Calculated properties

formula  system  theory  remark  result
body-centered cubic Ta  He interstitial defect (He$_{\mathrm{i}}$), in the most stable geometry along its diffusion pathway  DFT-PBEsol  this method missed its lab check  V$_{rel}$ 5.5 Å3
β-SiC  Zn-for-Si substitution (ZnSi), total magnetic moment 1 μB for q = -1 and 0 μB for q = -2  HISS + one-dimensional multiphonon theory with HSE06 coupling  from an extrapolated curve; other routes probably dominate; such values missed their lab check badly, and real capture can be far faster  direct non-radiative multiphonon capture cross-section for holes at 300 K, defect initially in charge state -2 1.1e-18 cm²
B-O bond-breaking reaction in wet etching of borosilicate glass (modeled as a B(OH)$_2$-OSi(OH)$_3$ cluster) by aqueous HF$_2$⁻  2 additional explicit water molecules, 1 M etchant, associative mechanism  ωB97M-V/SMD//B3LYP-D4  this method missed its lab check  activation free energy at 25 °C (largest rise from the reactants or any earlier minimum) 44.7 kJ mol⁻¹; log10(k$_{Eyring}$/s⁻¹) per bond at 25 °C with 1 mol/L etchant 5.0; Eyring log(k$_2$/M⁻¹ s⁻¹) per bond at 25 °C and infinite dilution 5.0
orthorhombic Pca2_1 HfO$_2$ with Al and Gd on 6.25% and 6.25% of the cation sites and compensating V_O on 3.12% of the O sites  stress-free cell, one SQS of composition Hf$_{28}$Al$_2$Gd$_2$O$_{62}$, uniform +P to -P reversal, polar ↔ spacer layers  r2SCAN+rVV10  this method missed its lab check; the polar phase is strongly distorted; real films switch at far lower fields  theoretical intrinsic coercivity from the steepest slope of the polarization-reversal path, forward 6.9 MV/cm; homogeneous-switching coercive field from the path's steepest slope, backward 4.4 MV/cm